crystal, system, functional, remark, result
reaction of [Mn(H2O)6]²⁺ with C2H6O7P2²⁻ in water to give [Mn(C2H6O7P2)(H2O)4] and 2 H2O, "ligand, in any protonation state: 1-hydroxyethane-1,1-diphosphonate", r2SCAN-D4/SMD//B3LYP-D4 with no outer waters, the same calculation in ωB97M-V/SMD missed its lab check; the method's mean absolute error on like measurements is 8.8 log units, log₁₀ K_bind (25 °C) 14.8
reaction [Ca(H2O)9]²⁺ + NO3⁻ ⇌ [Ca(NO3)(H2O)6]⁺ + 3 H2O in aqueous solution, "ligand, in any protonation state: nitrate", ωB97M-V/SMD//B3LYP-D4 with no outer waters, this method missed its lab check; the method's mean absolute error on like measurements is 8.1 log units, "log₁₀ K_bind (25 °C) 6.0; standard free energy of reaction (ΔG°_r, 25 °C) -34.5 kJ/mol"
reaction [AgCl(H2O)2] + Cl⁻ ⇌ [AgCl2]⁻ + 2 H2O in aqueous solution, -, LC-ωPBE-D3(BJ)/SMD//B3LYP-D4 with no outer waters, the same calculation in ωB97M-V/SMD missed its lab check; the method's mean absolute error on like measurements is 8.8 log units, log₁₀ K_bind (25 °C) 11.9
reaction [SnCl2(H2O)2] + Cl⁻ ⇌ [SnCl3]⁻ + 2 H2O in aqueous solution, -, PBE0-D3(BJ)/SMD//B3LYP-D4 with no outer waters, the same calculation in ωB97M-V/SMD missed its lab check; the method's mean absolute error on like measurements is 8.8 log units, log₁₀ K_bind (25 °C) 10.3
the aqueous equilibrium [La(H2O)9]³⁺ + Cl⁻ ⇌ [LaCl(H2O)7]²⁺ + 2 H2O, -, ωB97M-V/SMD//B3LYP-D4 with no outer waters, this method missed its lab check; the method's mean absolute error on like measurements is 8.1 log units, "log₁₀ K_bind (25 °C) 4.0; standard free energy of reaction (ΔG°_r, 25 °C) -22.7 kJ/mol"
aqueous complex formation ([Ca(H2O)9]^2+ + NH2OH = [Ca(NH2OH)(H2O)7]^2+ + 2 H2O), "ligand, in any protonation state: hydroxylamine", r2SCAN-D4/SMD//B3LYP-D4 with no outer waters, the same calculation in ωB97M-V/SMD missed its lab check; the method's mean absolute error on like measurements is 8.8 log units, log₁₀ K_bind (25 °C) 1.5
conversion of aqueous [Co(HO2)(H2O)5]²⁺ to [Co(H2O2)(O2)(H2O)4]⁺ by uptake of HO2⁻ and loss of H2O, "ligand, in any protonation state: peroxide", r2SCAN-D4/SMD//B3LYP-D4 with 12 explicit outer waters, "the same calculation in ωB97M-V/SMD missed its lab check; the method's mean absolute error on like measurements is 1.9 log units; a ligand is largely a radical, so the oxidation state is only formal", log₁₀ K_bind (25 °C) 10.5
aqueous equilibrium [AuI2]⁻ + I⁻ ⇌ [AuI3]²⁻, -, DLPNO-CCSD(T)/CBS//B3LYP-D4 plus ωB97M-V/SMD solvation with no outer waters, the same calculation in ωB97M-V/SMD missed its lab check; the method's mean absolute error on like measurements is 9.5 log units, log₁₀ K_bind (25 °C) -6.9
the aqueous equilibrium [Ga(C2H8N2)(H2O)4]³⁺ + C2H8N2 ⇌ [Ga(C2H8N2)2(H2O)2]³⁺ + 2 H2O, "ligand, in any protonation state: ethylenediamine", ωB97M-V/SMD//B3LYP-D4 with 12 explicit outer waters, this method missed its lab check; the method's mean absolute error on like measurements is 1.8 log units; a structure keeps a stray imaginary mode, "log₁₀ K_bind (25 °C) 9.8; standard free energy of reaction (ΔG°_r, 25 °C) -55.9 kJ/mol"
ligand substitution [Ru(H2O)6]³⁺ + C6H8N3O2⁻ → [Ru(C6H8N3O2)(H2O)3]²⁺ + 3 H2O in water, "ligand, in any protonation state: L-histidinate", ωB97M-V/SMD//B3LYP-D4 with no outer waters, this method missed its lab check; the method's mean absolute error on like measurements is 8.1 log units, "log₁₀ K_bind (25 °C) 43.3; standard free energy of reaction (ΔG°_r, 25 °C) -246.9 kJ/mol"
the aqueous equilibrium [Cu(H2O)6]²⁺ + C2H2N3⁻ ⇌ [Cu(C2H2N3)(H2O)5]⁺ + H2O, "ligand, in any protonation state: 1,2,4-triazole", ωB97M-V/SMD//B3LYP-D4 with 12 explicit outer waters, this method missed its lab check; the method's mean absolute error on like measurements is 1.8 log units, "log₁₀ K_bind (25 °C) 8.3; standard free energy of reaction (ΔG°_r, 25 °C) -47.1 kJ/mol"
Cl⁻ binding to [MnCl(H2O)5]⁺ in water (giving [MnCl2(H2O)4] + H2O), -, r2SCAN-D4/SMD//B3LYP-D4 with 12 explicit outer waters, the same calculation in ωB97M-V/SMD missed its lab check; the method's mean absolute error on like measurements is 1.9 log units, log₁₀ K_bind (25 °C) 0.8